First-principles data

crystal	space group	system	functional	remark	result
single Cu adatom on the W_0.75Zn_0.25 top layer of W(110)	-	-	transition-state theory on PBEsol with r2SCAN+rVV10's prefactor	not checked against measurements; the added element's arrangement is assumed; the prefactor is assumed, and may be tenfold off	atomic exchange rate per path, adatom with surface atom, at 25 °C 7.0 s⁻¹; atomic exchange rate per path, adatom with surface atom, at 100 °C 1300 s⁻¹; atomic exchange rate per path, adatom with surface atom, at 250 °C 520000 s⁻¹; atomic exchange rate per path, adatom with surface atom, at 400 °C 1.4e+07 s⁻¹
monoclinic (P21/c) HfO2 with Al on 6.25% of the cation sites and compensating vacancies on 1.56% of the O sites	-	clamped to the polar phase's (111) plane at +1% biaxial strain, in its own lowest orientation, one quasi-random Hf30Al2O63 cell	DFT (r2SCAN)	not checked against measurements; the monoclinic phase is strongly distorted	smallest of the three pseudocubic lattice parameters 5.039 Å; intermediate-length cell edge in the pseudocubic setting 5.173 Å; largest of the three pseudocubic cell lengths 5.431 Å
gas-phase dissociative ionization e⁻ + Me-amd → CH3NC(CH3)N⁺ (rearranged) + CH3 + 2 e⁻	-	parent molecule: the neutral radical of the N,N'-dimethylacetamidinato ligand	ωB97M-V//ωB97X-D3(BJ)	not checked against measurements	0 K thermochemical threshold energy 9.81 eV
Ge(110), with one H on each top Ge atom	-	etch step (*Ge)(*GeH)2GeH + HBr(g) → (*Ge)(*GeH)GeHBr + *GeH2 (HBr breaking the Ge-Ge chain bond), 1.36 nm² cell	RPBE//r2SCAN+rVV10	r2SCAN+rVV10 missed its lab check on barriers	intrinsic activation barrier (referenced to the adsorbed reactants) 1.72 eV; transition state energy E$_{TS}$ referenced to the free reactants 1.76 eV; backward barrier 0.91 eV; effective barrier (largest energy rise from an earlier to a later state along the pathway) 1.76 eV
W substituting for Hf at the 180° domain wall on (010) in ferroelectric orthorhombic (Pca2_1) HfO$_2$	-	Pbca-type wall (tetragonal X$_2$⁻ mode changes sign, polar layers in register), net charge +2, defect at fractional position (0, 0, 0) of the nonpolar parent, wall area 53 Å² per defect, wall migration by the shift-across path (O crosses the cation plane)	PBEsol on r2SCAN+rVV10 geometries	not checked against measurements; uncorrected for its images' field, which can attract the wall	E$_b$ (wall step through the defect, easier direction) 0.976 eV; E$_a$ for the wall step through the defect, harder direction 0.988 eV; maximum cumulative energy rise as the domain wall passes the defect, easier direction 1.101 eV; E$_a$ for domain-wall motion past the defect (overall, hard direction) 1.101 eV
the reaction H2O* + Cl* → HCl* + OH* on Al-terminated RuAl(100)	-	-	rev-vdW-DF2	not checked against measurements	reaction energy relative to isolated adsorbed species, without coadsorbate interactions 0.86 eV
amorphous Ga$_2$O$_3$ (a-Ga$_2$O$_3$)	-	O atom (bonded to 3 Ga; 3.47 Å from the defect) at an O vacancy holding one H (charge -1; as H on metal; the missing O was bonded to 3 Ga; nearest metals Ga at 1.6 Å, Ga at 1.6 Å, Ga at 2.1 Å, Ga at 3.3 Å and Ga at 3.4 Å)	LAK on r2SCAN geometries	such values missed their lab check; a learned potential made the glass; metals trap two of the electrons, and in HSE06 such forms are almost never as stable as charge +1	C_Q(¹⁷O) 5.02 MHz
gaseous Ni(OH)	-	name: hydroxonickel	binary-encounter-Bethe (BEB) theory on Hartree-Fock orbitals with an ωB97M-V threshold	not checked against measurements; Hartree-Fock's electronic state may differ from DFT's	Maxwell-averaged electron ionisation rate coefficient ⟨σv⟩ at T$_e$ = 2 eV 2.5e-16 m³/s; Maxwell-averaged electron ionisation rate coefficient ⟨σv⟩ at T$_e$ = 3 eV 1.6e-15 m³/s; Maxwell-averaged electron ionisation rate coefficient ⟨σv⟩ at T$_e$ = 5 eV 8.1e-15 m³/s; Maxwell-averaged electron ionisation rate coefficient ⟨σv⟩ at T$_e$ = 10 eV 3.6e-14 m³/s
Si-terminated bare CoSi$_2$(111) surface (outermost trilayer Si-Co-Si)	-	O atom (in C2CoNO3; bonded to C; one of 2 alike) of reacted Co(CO)3(NO) (split into C2CoNO3 (on Co and Si) and CO (on Co)), at a coverage of 0.91/nm²	RPBE ΔSCF on r2SCAN+rVV10 geometries	its lab check passed, but had no case like this; other products may be lower	oxygen 1s electron binding energy below the Fermi level after calibration against a single experimental peak 532.62 eV
fluorinated wurtzite ZnO(10$\bar{1}$0) with 11.9 F/nm²	-	reaction ZnCl* + F* + HCl(g) → ZnCl2* + HF(g) at a top Zn atom (originally bonded to 4 F and 1 O), surface unit cell of 1.34 nm²	rev-vdW-DF2//r2SCAN+rVV10	not checked against measurements; a state may be metastable; the surface is metastable, as it has a lower form	ligand uptake energy (negative = exothermic) -0.43 eV
gas-phase dissociative ionization e⁻ + CH2tBu → tBu + CH2⁺ + 2 e⁻	-	parent molecule: neopentyl radical	ωB97M-V//ωB97X-D3(BJ)	not checked against measurements	0 K thermochemical threshold energy 14.30 eV
GaAs	F$\bar{4}$3m	(111) biaxial tension, equal in-plane strains, zero out-of-plane normal stress	DFT (r2SCAN)	-	biaxial elastic modulus M at small strain 170 GPa